DFT results

formula, space group, case, theory, remark, result, lab value
Lu4S4TeSe, No. 12, -, LDA, doubtful, hole mass (harmonic mean over directions) 0.595 m_e, -
W4Mo, No. 69, [010] axis strained uniaxially by +0.8%, EAM (force field), -, volume 15.9 Å³ per atom, -
Ge2Bi2S5, No. 164, -, GW (G0W0 from HSE06), -, theoretical smallest direct gap 1.035 eV, -
NiPtSi4, No. 123, -, PBEsol, -, density of states within about 0.4 eV of the Fermi level 0.297 states/eV per atom; highest zone-centre vibration of the computed cell 422.1 cm⁻¹; energy of mixing from NiSi2 and PtSi2 in the Fm-3m structure 27.57 meV/atom, -
In4AlN2Sb3, R3m, -, PBEsol, without LO-TO splitting, top optical phonon 666 cm⁻¹, -
CdS, P3121, -, PBEsol, doubtful: the cell's symmetry or starting geometry may have kept it from a lower structure, theoretical band gap 0.51 eV, "CdS (wurtzite, P63mc): band gap = 2.45 eV (direct)"
cubic perovskite RbMgCl3, -, biaxially strained by +0.5% in the (110) plane, PBEsol+D3, -, theoretical smallest direct gap 4.687 eV, -
BeHgCdO3, No. 44, -, SevenNet-0 (machine-learned potential), -, energy of formation -1.16 eV per atom, -
Ag2B, No. 194, -, rMS-RPBEl, -, energy of formation 0.71 eV per atom, -
Cd2AgZn, No. 6, -, LDA, -, density of states within about 0.2 eV of the Fermi level 0.244 states/eV per atom, -
MoTi5C4Si2, P3m1, -, r2SCAN, -, resistivity from phonons at 300 K (in the basal plane) 24.46 μΩ cm; resistivity from phonons at 300 K (along c) 44.26 μΩ cm; electron-phonon coupling constant λ 0.373; electrons' mean free path at 300 K 7.163 nm, -
CaAgCuSi2, No. 119, at 3 GPa, HISS, -, density of states within about 0.2 eV of the Fermi level 0.234 states/eV per atom, -
InGa2AlSb4, No. 121, -, HSE06, -, lowest optical phonon at the zone centre (negative if imaginary) 55.22 cm⁻¹, -
HfTiPd6Zn4, No. 139, -, r2SCAN+D3(BJ), -, density of states within about 0.4 eV of the Fermi level 0.484 states/eV per atom, -
TaRu3Al2, No. 65, -, r2SCAN, -, density 10.55 g/cm³; mean distance to the nearest neighbour 2.615 Å; lattice constant a 4.309 Å; lattice constant b 12.77 Å; lattice constant c 3.079 Å; mean distance from the Ta site to its 8 nearest neighbours 2.648 Å, -
FeNiAl2, No. 123, lattice parameters set to FePdAl2 values, r2SCAN, -, mean distance to the nearest neighbour 2.523 Å; mean distance from the Ni site to its 14 nearest neighbours 2.742 Å, -